the (010) Sr₃InAlSi₂ surface [Imm2] (4.8 Å slab) was studied in DFT-PBEsol, where its electron work function equals 2.44 eV.

Within hybrid DFT (HSE06), v_W× (next to 3 C and 3 N) in TiWCN [P3] (36-atom supercell) (remark: doubtful: the cells may differ in a second way, such as a distortion that only some of them made, so their differences needn't come from the stated change) is found to have a mean density of states in a window of roughly ±0.4 eV centred on EF of 0.292 states/eV per atom.

the (001) MgB₂C₂ surface [Pnnm] (6.9 Å slab) was studied in DFT-PBEsol, where its electron affinity equals 3.83 eV.

the (110) Sr₃CaS₄ surface [P4/mmm] (14.7 Å slab) was studied in DFT-PBEsol, where its electron affinity equals 2.31 eV.

Within hybrid DFT (HSE06), La2Cu2Ga [P4/mbm] is found to have a calculated bandgap of 0.00 eV.

The (100) surface of Pd2Au2Ag3 [C2/m] (8.8 Å film) was studied in hybrid DFT (HSE06), where its calculated bandgap equals 0.00 eV.

The (010) surface of ZrTiN2 [C2/m] (4.7 Å film) was studied in DFT-PBEsol, where its electron work function equals 3.13 eV.

A neutral O vacancy in MnPd2O6 [P-31m] (27-atom cell, from the pure elements) was studied in DFT (r2SCAN) (remark: doubtful: it includes the strain energy of another functional's geometry), where its E_form equals 2.04 eV.

Cu₃Al [P3m1] was studied in PET-MAD-S 1.6 (machine-learned potential), where its formation energy per atom equals -0.04 eV per atom. As measured, Cu3Al (phase not stated) has a formation enthalpy of -16.8 kcal/mol (298 K).

A film with its surfaces parallel to the (101) planes of Y₄ZnAl (≈10 Å thick, Y → Sc substitution at the outermost Y sites) was studied in vdW-DF-cx, where its electron work function equals 3.28 eV.

CrSi₂ (chromium disilicide) [Fddd] was studied in LAK (remark: doubtful: the gap is so narrow that the bands may be inverted), where its direction-averaged hole mass mh (harmonic mean) equals 1.161 mₑ. In the lab, CrSi2 (C40, P6222) shows a hole mass of 5 m_e (density-of-states, approximate).

A neutral C vacancy (next to 2 C) in GeSi8C3 [Pmm2] (48-atom cell) was studied in TM, where its mean density of states in a window of roughly ±0.4 eV centred on EF equals 0.263 states/eV per atom.

Cs₂AgCuBr₅Cl [I4mm] was studied in DFT-PBEsol, where its energy of mixing ΔE_mix (reference states: Cs₂AgCuBr₆ and Cs₂AgCuCl₆, both in space group I4/mmm) equals 1.784 meV atom⁻¹.

In₃Bi₃S₈ [R3̄m] was studied in v2-sregTM, where its mean density of states in a window of roughly ±0.4 eV centred on EF equals 0.238 states/eV per atom.

Sn_Ge (5-fold site) in ThIr₂Ge₂ [Cmme] (1 of 12 replaced) was studied in hybrid DFT (HSE06), where its mean density of states in a window of roughly ±0.4 eV centred on EF equals 0.379 states/eV per atom.

Within DFT (r2SCAN), Ti_V× in TiVO₃ [R32] (40-atom supercell) is found to have an average displacement of first-nearest-neighbor atoms away from the defect site of -0.035 Å and a maximum host-atom displacement of 0.047 Å.

Within r2SCAN+SOC, the (110) Heusler ScPt₂In surface (6.9 Å slab) is found to have an electron work function of 4.28 eV.

Within hybrid DFT (HSE06), Ti_V in beta-BaV₂P₄O₁₄ (1 of 4 replaced) is found to have a calculated gap between the highest occupied and lowest unoccupied levels of 2.053 eV, a total spin moment ms of the cell of 7 μ_B and a largest local magnetic moment (spin contribution) of 1.658 μ_B.

V_Fe× (site 1 of 3) in Fe₇Co [I4/mmm] (32-atom supercell) was studied in DFT-PBEsol, where its mean density of states in a window of roughly ±0.4 eV centred on EF equals 0.915 states/eV per atom, its spin polarization around the Fermi energy equals 16.64 %, its total spin moment ms of the cell equals 69.03 μ_B and its largest local magnetic moment (spin contribution) equals 2.517 μ_B.

the (001) Co₂Cu₂Al surface [I4/mmm] (21.3 Å slab) was studied in hybrid DFT (HSE06), where its mean density of states in a window of roughly ±0.2 eV centred on EF equals 0.248 states/eV per atom, its spin polarization around the Fermi energy equals 1.83 % and its largest local magnetic moment (spin contribution) equals 1.689 μ_B.

Within DFT-PBEsol, BaPtZn3 [I4mm] (remark: without LO-TO splitting) is found to have an ω_max(Γ) of 172 cm⁻¹.

Within AM05, TiNi2Si3 [I4/mmm] is found to have a mean density of states in a window of roughly ±0.4 eV centred on EF of 0.444 states/eV per atom.

Within PBEsol+D3(BJ), RbIBr₂ (rubidium dibromoiodide) [C2/m] is found to have an electron effective mass m* of 0.72 mₑ.

the (101̄0) Cs₃F₂Cl surface [P3̄m1] (15.2 Å slab) was studied in hybrid DFT (HSE06), where its ionization energy equals 6.40 eV.